DFT results

## vacuum-separated ZrO₂ (110) slab containing 6 cation planes and constructed from the tetragonal structure (space group P42/nmc), indices for (a, b, c) = (3.6, 3.6, 5.2) Å, substitutional NH on O sites, 2 per 26 Å² on each side
HSE06 on r2SCAN+rVV10 geometries results
remark: not checked against measurements; it may have no barrier to the lower form; only metastable
surface energy (mean of both faces, relative to the crystal and free NH3 and H2O at 0 K): 2.79 J/m^2
excess energy over the bulk monoclinic (P21/c) polymorph and free NH₃ and H₂O molecules at 0 K: 862.6 meV per cation
energy of reaction of the bare film with NH₃ to release H₂O, per O replaced by NH (exothermic if negative): 0.829 eV

## freestanding (110)-oriented Hf₀.₅Zr₀.₅O₂ thin film 8 cation layers thick, cut from the ferroelectric orthorhombic Pca2_1 phase, polar axis c, Hf and Zr in alternate planes, in-plane lattice relaxed, with areas as cut, bare
r2SCAN on r2SCAN+rVV10 geometries results
remark: not checked against measurements
surface energy (mean of both faces): 1.70 J/m^2
energy with respect to the bulk monoclinic (P21/c) phase: 543.4 meV per cation
energy of the parent bulk crystal relative to the bulk monoclinic (P21/c) phase: 55.3 meV per cation
magnitude of the vacuum potential step across the slab: 0.00 eV

## a free-standing (101) film of 5 cation layers cut from tetragonal (P42/nmc) HfO2, indexed on a 3.6 × 3.6 × 5.2 Å cell, with 3 HCl taken up on each face per 45 Å² cell
PBEsol on r2SCAN+rVV10 geometries results
remark: not checked against measurements; it may have no barrier to the lower form; only metastable
surface energy (mean of both faces, relative to the crystal and free HCl at 0 K): -0.04 J/m^2
relative energy (references: bulk monoclinic P21/c and free HCl, 0 K): 123.3 meV per cation
E_ads per HCl on the clean slab (negative if exothermic): -1.193 eV